Calculated properties

We ran DD-PBE0 on HSE06 geometries on F on O's site next to N on O's site in monoclinic HfO2 (space group P21/c) (charge +1, spin 1/2, on the O site with 3 Hf at a mean 2.08 Å and the O site with 3 Hf at a mean 2.08 Å, about C1 symmetry, nucleus: O with 3 Hf at 2.06 to 2.16 Å, 2.75 Å from the atom with the most spin) (remark: this charge is never the stable one) and found that its isotropic ¹⁷O hyperfine coupling a is -3.69 MHz, its axial ¹⁷O hyperfine coupling b (A∥ = a + 2b) is -3.60 MHz, its quadrupole coupling eQVzz/h of ¹⁷O is 0.99 MHz and its net spin on the atom (in its Voronoi cell) is 0.020 electrons. We ran hybrid DFT (HSE06) on the germanium–vacancy complex (Ge_{Al}–V_{O}) in α-aluminum(III) oxide (charge 0, spin 1/2, about C1 symmetry, nucleus: O with 3 Al at 1.84 to 1.97 Å and 1 Ge at 1.95 Å, 1.95 Å from the atom with the most spin) and found that its isotropic ¹⁷O hyperfine coupling a is -56.2 MHz, its axial ¹⁷O hyperfine coupling b (A∥ = a + 2b) is -7.83 MHz, its net spin on the atom (in its Voronoi cell) is 0.046 electrons, its net s spin on the atom (in its PAW sphere) is 0.006 electrons and its net p spin on the atom (in its PAW sphere) is 0.034 electrons. We ran DD-PBE0 on HSE06 geometries on the arsenic–boron complex (As_{Si}–B_{Si}) in quartz (silicon(IV) oxide) (space group P3₂21) (charge -1, spin 1/2, about C1 symmetry, nucleus: O with 1 Si at 1.61 Å and 1 As at 1.75 Å, 1.75 Å from the atom with the most spin) (remark: this charge is never the stable one) and found that its isotropic ¹⁷O hyperfine coupling a is -22.2 MHz, its axial ¹⁷O hyperfine coupling b (A∥ = a + 2b) is -6.96 MHz, its quadrupole coupling eQVzz/h of ¹⁷O is -7.79 MHz and its net spin on the atom (in its Voronoi cell) is 0.036 electrons. When zinc-site copper (Cu_{Zn}) in wurtzite zinc monoxide (charge 0, spin 1/2, about Cs symmetry, nucleus: O with 3 Zn at 1.96 to 1.97 Å and 1 Cu at 2.01 Å, 2.01 Å from the atom with the most spin) is calculated with hybrid DFT (HSE06) (remark: its structure isn't quite that of the measured centre), the isotropic ¹⁷O hyperfine coupling a is -4.10 MHz, the axial ¹⁷O hyperfine coupling b (A∥ = a + 2b) is -4.13 MHz, the quadrupole coupling eQVzz/h of ¹⁷O is 0.62 MHz, the field-gradient asymmetry η is 0.77, the net spin on the atom (in its Voronoi cell) is 0.020 electrons and the net s spin on the atom (in its PAW sphere) is 0.001 electrons. When technetium incorporated on the gallium sublattice in IGZO (space group P2/m) (Ga and Zn ordered in rows, charge +3, spin 1/2, about Cs symmetry, nucleus: O with 1 Tc at 1.84 Å and 3 In at 2.34 to 2.38 Å, 1.84 Å from the atom with the most spin) is calculated with r2SCAN on HSE06 geometries (remark: in a test radical the isotropic part was over 25% off the all-electron value), the isotropic ¹⁷O hyperfine coupling a is -9.24 MHz and the axial ¹⁷O hyperfine coupling b (A∥ = a + 2b) is -14.9 MHz. When the carbon interstitial (Cᵢ) in monoclinic zirconium(IV) oxide (charge +1, spin 1/2, about C1 symmetry, nucleus: O with 1 C at 1.40 Å and 3 Zr at 2.19 to 2.41 Å, 1.4 Å from the atom with the most spin) is calculated with hybrid DFT (HSE06) (remark: this charge is never the stable one), the isotropic ¹⁷O hyperfine coupling a is -16.9 MHz, the axial ¹⁷O hyperfine coupling b (A∥ = a + 2b) is -15.5 MHz, the quadrupole coupling eQVzz/h of ¹⁷O is -6.89 MHz, the field-gradient asymmetry η is 0.59, the net spin on the atom (in its Voronoi cell) is 0.093 electrons and the net s spin on the atom (in its PAW sphere) is 0.002 electrons. When Al on Ge's site in rutile GeO2 (space group P42/mnm) (charge 0, spin 1/2, about Cs symmetry, nucleus: O with 2 Ge at 1.85 to 1.87 Å and 1 Al at 1.91 Å, 2.66 Å from the atom with the most spin, mean of 2 alike) is calculated with r2SCAN on HSE06 geometries (remark: in a test radical the isotropic part was over 25% off the all-electron value), the isotropic ¹⁷O hyperfine coupling a is -6.64 MHz and the axial ¹⁷O hyperfine coupling b (A∥ = a + 2b) is -8.18 MHz.